When a Zr atom (bonded to 6 O at 2.10 to 2.30 Å and 1 Cl at 2.42 Å; bonded to the added Cl; 1.7 Å into the orthorhombic Hf0.5Zr0.5O2 from the interface) at an O vacancy with added Cl (charge 0; spin moment 1 μB; 0.6 Å into the orthorhombic Hf0.5Zr0.5O2 from the interface) in a stack of orthorhombic Hf0.5Zr0.5O2(100) on amorphous SiO2 is calculated with PBEsol ΔSCF on HSE06 geometries (remark: atoms' shifts narrowly missed their lab check; one small model of the interface; the alloy is an ordered stand-in; the mean of any spin-split line), the core-level Zr 3d binding-energy shift (relative to the mean line inside the orthorhombic Hf0.5Zr0.5O2 without the defect) is -1.39 eV. We ran r2SCAN ΔSCF on F on O's site next to a vacancy of O in ZrSiO4 (I41/amd) (charge -1, atom: Zr with 6 O at 2.12 to 2.30 Å and 1 F at 2.28 Å, 2.3 Å from the defect) (remark: such values missed their lab check, which had only other elements; less sure, as charge may have moved towards the hole) and found that its core-level Zr 3d binding-energy shift (relative to the perfect crystal) is -1.60 eV and its final-state (screening) part of the Zr 3d shift (relative to the perfect crystal) is -0.84 eV.